First-principles data

WZ InP, electron transport / r2SCAN + spin-orbit coupling / maximum power factor per unit relaxation time (PF/τ) for Seebeck magnitudes ≥ 100 μV/K at room temperature: 1.2 ×10¹⁰ W/(m K² s) / maximum power factor per unit relaxation time (PF/τ) for Seebeck magnitudes ≥ 100 μV/K at 600 K: 3.3 ×10¹⁰ W/(m K² s)